Computed values

At the PBEsol on HSE06 geometries level, Al on Si's site next to interstitial H in HfSiO4 in I41/amd (charge +1, spin 1/2, about C1 symmetry, nucleus: O with 1 Si at 1.63 Å and 2 Hf at 2.11 to 2.31 Å, 2.83 Å from the atom with the most spin) (remark: the sign means little, as η is near 1) shows an oxygen-17 quadrupole coupling constant (QCC) of 2.35 MHz.

According to r2SCAN on HSE06 geometries, the Cu_Sn defect in rutile tin dioxide in P4_2/mnm (charge 0, spin 3/2, about C2v symmetry, nucleus: O with 1 Cu at 1.92 Å and 2 Sn at 2.05 Å, 1.92 Å from the atom with the most spin) (remark: the ground state is unsure) has an oxygen-17 quadrupole coupling constant (QCC) of 7.11 MHz and a Voronoi spin population of the atom of 0.170 electrons.

According to r2SCAN on HSE06 geometries, La_Al-Cu_i in alpha-alumina (charge +3, spin 1, about C1 symmetry, nucleus: O with 4 Al at 1.90 to 2.13 Å and 1 Cu at 1.92 Å, 1.92 Å from the atom with the most spin) (remark: the sign means little, as η is near 1) has an oxygen-17 quadrupole coupling constant (QCC) of -3.39 MHz.

According to r2SCAN on HSE06 geometries, F_O-V_Mg in B1 magnesium oxide (charge +1, spin 1, about Cs symmetry, nucleus: O with 6 Mg at 2.08 to 2.14 Å, 5.11 Å from the atom with the most spin, mean of 2 alike) (remark: HSE06, which gave the structure, may spread the hole too far) has an oxygen-17 quadrupole coupling constant (QCC) of -0.64 MHz and a Voronoi spin population of the atom of 0.034 electrons.

According to r2SCAN on HSE06 geometries, the Co_Zr defect in monoclinic zirconia (charge -2, spin 3/2, about C1 symmetry, nucleus: O with 2 Zr at 1.99 to 2.01 Å and 1 Co at 2.16 Å, 2.16 Å from the atom with the most spin) has an oxygen-17 quadrupole coupling constant (QCC) of -0.40 MHz and a Voronoi spin population of the atom of 0.048 electrons.

According to r2SCAN on HSE06 geometries, Ge on Y's site next to interstitial O in cubic Y2O3 in Ia-3 (charge 0, spin 1/2, on the Y site with 6 O at a mean 2.28 Å, about C1 symmetry, nucleus: O with 4 Y at 2.23 to 2.42 Å and 1 O at 2.53 Å, 2.53 Å from the atom with the most spin) (remark: this charge is never the stable one) has an oxygen-17 quadrupole coupling constant (QCC) of -1.05 MHz and a Voronoi spin population of the atom of 0.065 electrons.

At the r2SCAN on HSE06 geometries level, W_Hf-H_i in ordered Hf0.5Zr0.5O2 in Pc (polar orthorhombic phase, Hf and Zr in alternate (001) planes, charge +1, spin 1, about C1 symmetry, nucleus: O with 1 W at 2.07 Å, 2 Zr at 2.14 to 2.26 Å and 1 Hf at 2.24 Å, 2.07 Å from the atom with the most spin) shows an oxygen-17 quadrupole coupling constant (QCC) of -2.52 MHz and a Voronoi spin population of the atom of 0.068 electrons.

At the r2SCAN on HSE06 geometries level, Sc_Hf-Zr_Hf in baddeleyite-type hafnium oxide (charge 0, spin 1/2, about C1 symmetry, nucleus: O with 2 Hf at 2.02 to 2.11 Å and 1 Sc at 2.06 Å, 2.77 Å from the atom with the most spin) shows an oxygen-17 quadrupole coupling constant (QCC) of 0.91 MHz and a Voronoi spin population of the atom of 0.056 electrons.